Simulation summary

| formula | symmetry | method | remark | formation energy from the elements [eV per atom] |
|---|---|---|---|---|
| vanadium(IV) telluride (VTe2) | P6_3mc | BEEF-vdW | - | -0.3 |
| Li2HOCl | P4mm | HSE06+D3(BJ) | - | -1.8 |
| Cr3Co6In2Ga | Immm | hybrid DFT (HSE06) | doubtful | 0.0 |
| Sn3PbSe2Te2 | Fmm2 | DFT (PBEsol) | - | -0.4 |
| LiTlRuH6 | P312 | DFT (PBEsol) | - | 0.0 |
| W2Co3Cu | R-3m | AM05 | doubtful: it includes the strain energy of another functional's geometry | 0.1 |
| CuPdAg4 | C2/m | MS-B86bl | doubtful: it includes the strain energy of another functional's geometry | 0.0 |
| KAgTe | P-6m2 | DFT (PBEsol) | - | -0.6 |
| MoMn4 | I4/m | MACE-MPA-0 (machine-learned potential) | - | 0.1 |
| Hf2ZrTi3Nb3Pd3 | Cmm2 | DFT (PBEsol) | - | -0.3 |
| Sr2Cu2InSi | P4mm | optB86b-vdW | - | -0.3 |
| Pb2AlTaO6 | P4/mmm | DFT (r2SCAN) | - | -2.5 |
| Ni2Sn3 | P-3m1 | vdW-DF2 | - | 0.1 |
| Zn3GaAlS6 | R3m | rev-vdW-DF2 | doubtful: it includes the strain energy of another functional's geometry | -0.9 |
| Al5As3O3 | Pmm2 | SevenNet-0 (machine-learned potential) | - | -1.4 |
| WAu3 | Pmmm | optB86b-vdW | doubtful: it includes the strain energy of another functional's geometry | 0.3 |
| CuPbSeTe | Amm2 | rVV10 | - | -0.1 |
| CaAu2In | Fm-3m | DFT (PBEsol) | - | -0.6 |
| Au2Al2SSe3 | C2 | SOGGA11 | doubtful: it relaxed to a cell whose proportions differ from the given one's by over 8% | -0.5 |
| Ca2HfZrSb4 | P2/m | MS-PBEl | - | -0.8 |
| MgCd3At8 | I-42m | r²SCAN+D3(BJ) | - | -0.9 |
| HfZrSbN | P-6m2 | DFT (PBEsol) | - | -1.2 |
| LuWN3 | P2_1/m | DFT (LDA) | - | -1.3 |
| Cs2KMoBr3F3 | Fmm2 | r²SCAN+D3(BJ)-ATM | - | -2.3 |